[DFT (PBE)] GeMoCS (No. 187): DOS within ~0.2 eV of E_F = 0.539 states/eV per atom
[PBE+D3(BJ)] TiPS₃ (No. 148), biaxially strained by +1% in the (0001) plane: DOS within ~0.2 eV of E_F = 0.463 states/eV per atom, degree of spin polarisation around E_F = 5.13 %, largest local magnetic moment (spin contribution) = 0.494 μB, E_strain = 1.538 meV atom⁻¹, average in-plane stress (tensile positive) = 1.445 GPa
[r2SCAN meta-GGA] AgLiTa2S6 (Cmmm): DOS within ~0.2 eV of E_F = 0.166 states/eV per atom
[r2SCAN meta-GGA] ReSTe (No. 187), 6 GPa: DOS within ~0.2 eV of E_F = 0.789 states/eV per atom
[SCAN] fcc iridium: DOS within ~0.2 eV of E_F = 0.767 states/eV per atom, mean magnitude of the group velocity on the Fermi surface = 9.030 10⁵ m/s, arithmetic mean of the Voigt and Reuss shear moduli = 269.8 GPa, Hill-averaged Young's modulus = 663.0 GPa, second-order elastic constant C11 = 721.4 GPa, second-order elastic constant C12 = 250.6 GPa; vs experiment: shear modulus 208.88 GPa (A1 (fcc)), Young's modulus 528 GPa (fcc), C11 580 GPa (fcc, 298 K), C12 242 GPa (single crystal, 300 K)
[rSCAN] V3Si (P63/mmc): DOS within ~0.2 eV of E_F = 0.817 states/eV per atom, degree of spin polarisation around E_F = -22.87 %, largest local magnetic moment (spin contribution) = 0.326 μB
[optB88-vdW] MoReSe4 (P-6m2), at 3 GPa: DOS within ~0.2 eV of E_F = 0.499 states/eV per atom
[DFT-LDA] MnNbS₄ (No. 187) (remark: not the ground state): DOS within ~0.2 eV of E_F = 0.709 states/eV per atom, degree of spin polarisation around E_F = 26.28 %, largest local magnetic moment (spin contribution) = 1.116 μB
[r2SCAN meta-GGA] ordered NbS₁.₅Se₀.₅ (No. 156), biaxially strained by +1% in the (0001) plane: DOS within ~0.2 eV of E_F = 0.870 states/eV per atom
[SCAN] TaN (P63/mmc): DOS within ~0.2 eV of E_F = 0.150 states/eV per atom, mean magnitude of the group velocity on the Fermi surface = 4.069 10⁵ m/s
[DFT (PBEsol)] Sr2TiZrS6 (P4/mmm): DOS within ~0.2 eV of E_F = 0.163 states/eV per atom
[r2SCAN meta-GGA] PtCu₂Al (No. 160): DOS within ~0.2 eV of E_F = 0.232 states/eV per atom
[DFT (PBEsol)] MoFe₂B₄ (No. 71), uniaxial strain ε = -1% along [010]: DOS within ~0.2 eV of E_F = 0.551 states/eV per atom, degree of spin polarisation around E_F = -64.90 %, largest local magnetic moment (spin contribution) = 0.737 μB, E_strain = 0.895 meV atom⁻¹, uniaxial stress (+ tensile, − compressive) = -3.005 GPa
[RPBE] ZrSnSe₄, two-dimensional (2D) nanosheet, under an in-plane biaxial strain of +2.4%: DOS within ~0.2 eV of E_F = 0.206 states/eV per atom
[LAK] Ti₄NbN₅ (No. 12): DOS within ~0.2 eV of E_F = 0.414 states/eV per atom
[TPSS] MoBiBr (No. 187): DOS within ~0.2 eV of E_F = 1.016 states/eV per atom
[SCAN] marcasite-type nickel diarsenide, biaxially strained by +0.8% in the (001) plane: DOS within ~0.2 eV of E_F = 0.382 states/eV per atom
[DFT (PBEsol)] NiWMo₂ (No. 35), uniaxial strain ε = -1.6% along [100]: DOS within ~0.2 eV of E_F = 0.762 states/eV per atom, mean magnitude of the group velocity on the Fermi surface = 4.724 10⁵ m/s, E_strain = 2.300 meV atom⁻¹, uniaxial stress (+ tensile, − compressive) = -3.459 GPa
[DFT (PBE)] RuNiBi₂ (No. 164): DOS within ~0.2 eV of E_F = 0.711 states/eV per atom
[DFT (PBEsol)] MnFe₂Co (No. 65): DOS within ~0.2 eV of E_F = 1.256 states/eV per atom, mean magnitude of the group velocity on the Fermi surface = 2.469 10⁵ m/s, degree of spin polarisation around E_F = 7.42 %, largest local magnetic moment (spin contribution) = 2.369 μB
[MS2] Ni2GaAl (Fm-3m): DOS within ~0.2 eV of E_F = 0.421 states/eV per atom, mean magnitude of the group velocity on the Fermi surface = 7.217 10⁵ m/s
[DFT (PBEsol)] AgCuAl₂ (No. 44), constrained to the NiCuAl₂ lattice: DOS within ~0.2 eV of E_F = 0.221 states/eV per atom, mean magnitude of the group velocity on the Fermi surface = 8.382 10⁵ m/s
[rSCAN] IrAl₃ (No. 194): DOS within ~0.2 eV of E_F = 0.209 states/eV per atom
[MS2] HfNbN₂ (No. 12), constrained to the HfZrN₂ lattice: DOS within ~0.2 eV of E_F = 0.217 states/eV per atom
[DFT (PBEsol)] TaSi (Cmmm): DOS within ~0.2 eV of E_F = 0.405 states/eV per atom, mean magnitude of the group velocity on the Fermi surface = 8.362 10⁵ m/s, arithmetic mean of the Voigt and Reuss shear moduli = 92.81 GPa, Hill-averaged Young's modulus = 239.9 GPa, ν_H = 0.293, polycrystalline longitudinal sound velocity = 5.300 km/s
[vdW-DF] TiMoSe₂Te₂ (No. 187), biaxially strained by +1.6% in the (0001) plane: DOS within ~0.2 eV of E_F = 0.384 states/eV per atom
[DFT-LDA] InNbS₄ (No. 187), biaxially strained by +2.4% in the (0001) plane: DOS within ~0.2 eV of E_F = 1.134 states/eV per atom
[LDA (VWN)] W3Mo (R-3m): DOS within ~0.2 eV of E_F = 0.503 states/eV per atom, mean magnitude of the group velocity on the Fermi surface = 7.873 10⁵ m/s
[SCAN] ordered NbAs₀.₂₅P₀.₇₅ (No. 25), +2% biaxial strain in (001), no Poisson relaxation: DOS within ~0.2 eV of E_F = 0.134 states/eV per atom
[DFT (PBE)] ordered W₀.₈Mo₀.₂ (No. 12), biaxially strained by +1.6% in the (100) plane: DOS within ~0.2 eV of E_F = 0.494 states/eV per atom, E_strain = 13.12 meV atom⁻¹, average in-plane stress (tensile positive) = 8.006 GPa
[DFT (PBE)] MgO2 (Fm-3m): DOS within ~0.2 eV of E_F = 1.128 states/eV per atom, mean magnitude of the group velocity on the Fermi surface = 3.785 10⁵ m/s, ΔE relative to R3̄m = 583.6 meV atom⁻¹
[DFT (PBE)] TiMoS₂Se₂ (No. 187): DOS within ~0.2 eV of E_F = 0.385 states/eV per atom